Calculated properties

| Crystal | Case | Functional | Remark | Zn 2p E$_{B}$(defective) − E$_{B}$(pristine) in the initial-state picture for an atom 2.7 Å from the defect centre [eV] | Zn 2p E$_{B}$(defective) − E$_{B}$(pristine) in the initial-state picture for an atom 3.6 Å from the defect centre [eV] | Average change in zinc 2p binding energy from its perfect-crystal value for 2 atoms 4.2 Å from the defect center (initial-state approximation) [eV] | Zinc 2p initial-state core-level shift (CLS) in binding energy with respect to the pristine crystal, for the one atom with the lower value among 2 inequivalent types 4.3 Å from the center of the defect [eV] | Mean Zn 2p BE shift vs. defect-free bulk in the initial-state approximation (2 atoms 4.3 Å from the defect centre, higher-valued of 2 groups at this distance) [eV] |
|---|---|---|---|---|---|---|---|---|
| wurtzite ZnO | Al–Na complex ($\mathrm{Al_{Zn}}$–$\mathrm{Na_{Zn}}$), charge 0 | DFT (r2SCAN) | such values missed their lab check, which had only other elements | 0.09 | -0.18 | 0.26 | -0.20 | 0.27 |